Computed values

The reaction OH* + AcOH → OAc* + H2O (AcOH = acetic acid) on amorphous SiO2 with 4.1×10¹⁴ OH/cm² (surface cell area 1.45 nm²) was studied in r2SCAN+rVV10 (remark: one patch of a glass that a learned potential made; the slab has a lower form), where its Bader charge of the reacting Si atom at the transition state equals 3.36 e and its Bader charge of the reacting H atom at the transition state equals 0.66 e.